{"formula": "MgHg3S2O2", "sg": "P3m1", "xc": "r2SCAN+D4", "remark": "doubtful: the cell and its end members may not have kept one structure", "energy of mixing ΔE_mix (reference states: MgHg₃O₄ and MgHg₃S₄, both in space group P3m1) [meV atom⁻¹]": 86.68}